DFT results

1. GaZnCuIr (space group I-4m2, tetragonal), under biaxial strain of -1.2% in the (001) plane: r2SCAN relative change in the (001) interplanar spacing 1.699 %
2. Mn2LaGeSi (space group I4mm, tetragonal), under biaxial strain of +1.5% in the (001) plane: PBEsol relative change in the (001) interplanar spacing -1.598 %
3. Au6NiPd (space group I4/mmm, tetragonal), under biaxial strain of -1% in the (001) plane: r2SCAN relative change in the (001) interplanar spacing 1.872 %
4. Mn2WVTa4 (space group P4/mmm, tetragonal), under biaxial strain of +1% in the (001) plane: r2SCAN relative change in the (001) interplanar spacing -0.816 %
5. Co4FeCr3 (space group I4/mmm, tetragonal), under biaxial strain of -1.5% in the (001) plane: PBEsol (remark: doubtful) relative change in the (001) interplanar spacing 1.413 %
6. LuMg4La3 (space group P4/mmm, tetragonal), under biaxial strain of +0.75% in the (001) plane: r2SCAN relative change in the (001) interplanar spacing -0.946 %
7. AgPbSeF (space group P4/nmm), +1% biaxial strain in the (001) plane: HSE06 relative change in the (001) interplanar spacing -1.270 %
8. CoWZrSi2 (space group I-4m2, tetragonal), under biaxial strain of -1.5% in the (001) plane: PBEsol relative change in the (001) interplanar spacing 1.512 %
9. CuPt4CoRu2 (space group P4/mmm, tetragonal), under biaxial strain of -1.5% in the (001) plane: PBEsol relative change in the (001) interplanar spacing 1.665 %
10. AgFe8 (space group I4/mmm, tetragonal), under biaxial strain of -1.2% in the (001) plane: PBEsol relative change in the (001) interplanar spacing 1.972 %
11. Hf6Zn4InPb (space group I4/mmm), +1% biaxial strain in the (001) plane: r2SCAN relative change in the (001) interplanar spacing -1.218 %
12. FeCoNi2 (space group I4/mmm), +2.4% biaxial strain in the (001) plane: r2SCAN relative change in the (001) interplanar spacing -2.393 %